Calculated properties

When Cu at a Ru site of the [-111] Σ7 (321) symmetric tilt grain boundary in RuAl with the CsCl structure (one solute atom per 1.00 nm²) is calculated with RPBE (remark: not checked against measurements), the impurity segregation energy at the most favourable site with respect to a substitutional lattice site in bulk RuAl (negative = exothermic) is -0.49 eV.